| formula | system | functional | remark | lower limit of log10(uptake rate on NiSi(010) / uptake rate on SiO2) at 150 °C | lower limit of log10(uptake rate on NiSi(010) / uptake rate on SiO2) at 250 °C | upper end of the estimated range of log10 of the NiSi(010)-to-SiO2 uptake rate ratio at 150 °C | upper end of the estimated range of log10 of the NiSi(010)-to-SiO2 uptake rate ratio at 250 °C |
|---|---|---|---|---|---|---|---|
| bare NiSi(010), in the setting Pnma, whose b is the shortest axis versus amorphous SiO2 with 4.1 OH per nm² | initial uptake of HfCl4 after the inhibitor (dimethylamino)trimethylsilane (100 Pa; a full layer wherever it stays), partial pressure of the precursor: 10 Pa | transition-state theory on optB88-vdW//r2SCAN+rVV10 (no better than guessing on published processes) | r2SCAN+rVV10 missed its lab check on sticking probabilities; first steps on ideal surfaces, not a film's selectivity; one patch of a glass that a learned potential made; the limits are for a further step that takes 1 s or no time; the slab has a lower form; this approach missed its lab check on selectivity; uptake on NiSi(010) may be too high; uptake on SiO2 may be too high | 11.6 | 7.1 | 12.7 | 11.2 |